First-principles data

Compound & System & Theory & Remark & Result \\
\hline
dehydrated a-SiO$_2$ surface carrying free OH groups (1.4 per nm²) alongside strained, exposed Si atoms & O atom (bonded to H and C) of intact adsorbed HCOOH, surface coverage 0.69 nm⁻² & r²SCAN on r²SCAN+rVV10 geometries & one small patch, and a learned potential made the glass; the surface is metastable, as it has a lower form; at best metastable, as a reacted form is lower & Bader charge of O (ground state) -1.17 e \\
(0001)-oriented α-Al$_2$O$_3$ with its surface hydroxylated to 15.3 bridging OH per nm² & surface O atom (bonded to 2 Al, and to Si of the adsorbate; accepting an H bond from O; 0.2 Å above the adsorbate-free surface's top heavy atom) beside the adsorbed product of the step O-H* + SiMe3Cl → O-SiMe3* + HCl, surface coverage 0.73 nm⁻² & r²SCAN on r²SCAN+rVV10 geometries & the product may have lower forms & Bader charge of O (ground state) -1.64 e; Bader charge of O (with the core hole, counting its charge) -0.94 e \\
(-111)-oriented monoclinic HfO$_2$ after surface hydroxylation (2.3 × 10¹⁴ terminal and 2.3 × 10¹⁴ bridging OH groups/cm²) & O atom (bonded to C, and to Hf of the surface; O-C 1.18 Å, O-surface Hf 2.43 Å) of intact adsorbed CoCp(CO)2, surface coverage 0.76 nm⁻² & r²SCAN on r²SCAN+rVV10 geometries & a bond of the surface opens; less sure, as electrons probably drifted into a level that the hole pulls down & Bader charge of O (with the core hole, counting its charge) -0.75 e; adsorbate's gain of Bader electrons with the core hole (which overstates the charge transfer) 0.22 \\